Calculated properties

Task: estimate the rev-vdW-DF2 result for OCCH2CO* dissociation into CH2CO* and CO* on Ir(100) (remark: not checked against measurements).
Answer: ΔE_rxn (species adsorbed separately) -1.11 eV

Task: estimate the G0W0@ωB97X-D3(BJ)//ωB97X-D3(BJ) result for gaseous Mn(MeCp)(CO) (name: carbonyl(methylcyclopentadienyl)manganese) (remark: not checked against measurements).
Answer: vertical ionization energy from occupied level 19 (counted from the HOMO, degenerate levels as one) 14.8 eV, vertical ionization energy from occupied level 20 (counted from the HOMO, degenerate levels as one) 15.0 eV, vertical ionization energy from occupied level 21 (counted from the HOMO, degenerate levels as one) 15.0 eV, vertical ionization energy from occupied level 22 (counted from the HOMO, degenerate levels as one) 16.8 eV, vertical ionization energy from occupied level 23 (counted from the HOMO, degenerate levels as one) 17.7 eV and vertical ionization energy from occupied level 24 (counted from the HOMO, degenerate levels as one) 18.1 eV

Q: What does PBEsol on HSE06 geometries give for Si on Ga's site next to interstitial H in zinc-blende GaP (space group F-43m) (charge +1, spin 1/2, about C3v symmetry, nucleus: Ga with 4 P at 2.34 to 2.37 Å, 6.49 Å from the atom with the most spin, mean of 3 alike) (remark: this charge is never the stable one)?
A: The net unpaired spin inside the atomic Voronoi polyhedron is 0.015 electrons.

Task: estimate the rev-vdW-DF2 result for HCOOH adsorbed on Mo(110) precovered with 1.1 PhMe per nm² (slab area 1.75 × 10⁻¹⁴ cm² per cell).
Answer: q_ads (Bader) -1.03 e, change in work function due to adsorption -0.16 eV and upper end of the adsorbate's harmonic vibrational spectrum 3481 1/cm

Task: estimate the HSE06 on r2SCAN+rVV10 geometries result for orthorhombic antipolar HfO2 (space group No. 61, Pbca) containing titanium on 12.5% of its cation sites (in-plane cell vectors of the polar phase's (111) plane scaled by -2% biaxial strain, own orientation of lowest energy, one special quasi-random Hf28Ti4O64 cell) (remark: not checked against measurements).
Answer: theoretical energy band gap (counting any defect levels) 4.72 eV

Task: estimate the r2SCAN with HSE06 band edges result for a Pd interstitial in Si2CN4 (space group Aea2, orthorhombic) (remark: a lower state may be missing; less sure for a partly filled d or f shell; the host's gap may be too narrow).
Answer: (+/0) donor level above the valence band 2.30 eV and (+/0) donor level below the conduction band 3.48 eV

Q: What does r2SCAN meta-GGA give for an O atom (bonded to 2 Ga and 2 Zn; 3.90 Å from the defect) at interstitial H (charge -1; as H on metal; nearest metals In at 1.8 Å, Zn at 1.9 Å, Ga at 2.3 Å, In at 2.6 Å and In at 3.5 Å) in amorphous 2:3:1 indium-gallium-zinc oxide (remark: such values missed their lab check; a learned potential made the glass; usually not the lowest form at this charge; includes a lasting rearrangement of the glass)?
A: The C_Q (e²qQ/h) of ¹⁷O is 3.39 MHz and the asymmetry parameter η of the electric field gradient tensor is 0.65.

Q: What does r2SCAN-D4/SMD//B3LYP-D4 give for the aqueous oxidation of the Ge-H bond of Ge(GeH3)(SiH3)2-H (a cluster model of SiGe) by HO2⁻ (3 further explicit waters, etchant at 1 mol/L, one-step oxidation) (remark: this method missed its lab check; ωB97M-V's barriers for Ge and SiGe are far above those from measured etch rates)?
A: The overall free-energy barrier ΔG‡ (25 °C, largest climb from the reactants or any earlier minimum) is 74.3 kJ mol⁻¹ and the log10 of the Eyring rate constant per bond (s⁻¹) at 25 °C and 1 M etchant is -0.2.

Q: What does binary-encounter-Bethe (BEB) theory on Hartree-Fock orbitals with an ωB97M-V threshold give for gaseous Al(OH2) (name: aquaaluminium) (remark: this method missed its lab check; a structure keeps a stray imaginary mode)?
A: The total electron-impact ionization cross section at the peak is 8.56 Å².

Task: estimate the r2SCAN with half a core hole result for an O atom (neighbours Ga at 1.82 Å (which has 4 O), Zn at 1.95 Å (4 O), Ga at 2.01 Å (4 O); 2.88 Å from the defect) at an O vacancy (charge 0; the missing O was bonded to 3 Ga; nearest metals Ga at 1.5 Å, Ga at 1.5 Å, Ga at 2.0 Å, Ga at 3.2 Å and Zn at 3.3 Å) in gallium zinc oxide (amorphous, 5 Ga per 1 Zn) (broadening = 1 eV, energy calibrated to expt. ZnO peak) (remark: such values missed their lab check; a learned potential made the glass).
Answer: leading-edge position of the O K-edge XAS at σ_abs = 0.25 Mb 531.78 eV, O K-edge XAS centroid (528–548 eV) 538.59 eV, O K-edge XAS peak position (1st of 2 peaks) 535.7 eV and E_peak (O K-edge XAS, 2nd of 2 peaks) 538.9 eV

Q: What does LAK on r2SCAN geometries give for an H on metal at an O vacancy holding two H (charge +2) in gallium zinc oxide (amorphous, 1 Ga per 5 Zn) (remark: such values missed their lab check, which had only other elements; a learned potential made the glass; some sites include a lasting rearrangement of the glass)?
A: The ²H quadrupole coupling e²qQ/h (C_Q), average magnitude over 7 sites is 0.058 MHz, the unsigned quadrupolar coupling C_Q of the ²H nucleus, lowest value among 7 sites is 0.040 MHz, the maximum magnitude of the ²H quadrupolar coupling constant C_Q over 7 sites is 0.075 MHz, the 1σ width of the distribution of ²H quadrupolar coupling (C_Q) magnitudes over 7 sites is 0.014 MHz, the ⟨abs(C_Q)⟩ of ²H over 4 sites bonded to 1 Ga and 1 Zn is 0.069 MHz and the mean abs(C_Q) of ²H over 3 sites coordinated by 2 Zn is 0.044 MHz.

Task: estimate the r2SCAN meta-GGA result for silicon on the titanium sublattice at the γus configuration for (10-10) slip by 1/3[-12-10] in Ti (space group P63/mmc, hexagonal) (remark: this method probably overstates the magnetism).
Answer: dNN(Si), site closest to fault plane 2.716 Å and dNN(Si) far from the fault 2.784 Å

Task: estimate the rev-vdW-DF2 result for AlH2(CH3) adsorbed on Al/Cu-terminated θ-CuAl2(101).
Answer: shortest Al-Cu distance (adsorbate Al, surface Cu) 2.44 Å, minimum Al(ads)-Al(surf) bond distance 2.76 Å, shortest H-Al distance (adsorbate H, surface Al) 1.76 Å, r(Al–C) within the adsorbate 1.96 Å, r(C–H) within the adsorbate 1.10 Å and longest intra-adsorbate Al-H bond length 1.75 Å

Q: What does rev-vdW-DF2 give for the band of the O-H stretch of hydrogen-bonded OH bonded to Si (the lower in wavenumber of 2 such; one mode per cell) at the reacting site after the step O-Ru(C5H5)(CO)2* + H2O → O-Ru(OH)(CO)2* + CpH (earlier: RuCpEt(CO)2 binds at O-H and loses Et as C2H6) on α-cristobalite SiO2(101) surface with 4.9 single silanol groups per nm² (computational cell 1.6 nm² in area) (remark: not checked against measurements; the product may have lower forms)?
A: The infrared band strength per cell for out-of-plane polarisation is 490 km/mol.

Task: estimate the r2SCAN-D4/SMD//B3LYP-D4 result for H3PO4 cleavage of the Si-O bond of Si(CH2CH2CF3)(CH3)2-OSiH3, a cluster model of a silylated oxide or low-k film, in water (explicit solvation by 3 extra waters, 1 molar etchant, direct channel, not via an adduct) (remark: this method missed its lab check).
Answer: ΔG(separated reactants → reactant complex) at 25 °C 20.9 kJ mol⁻¹, free-energy barrier from the separated reactants for forming one Si–O bond and cleaving another Si–O bond with 3 hydrogen transfers at 25 °C 103.6 kJ mol⁻¹ and Gibbs free energy of the product complex relative to the separated reactants at 25 °C 13.8 kJ mol⁻¹

Q: What does rev-vdW-DF2 give for the reaction ZrI4* + AlCl3* → AlCl3I* + ZrI3* on Al-terminated D023-ZrAl3(110) (remark: this method puts whole depositions too far uphill)?
A: The ΔE_rxn (species adsorbed separately) is 1.22 eV.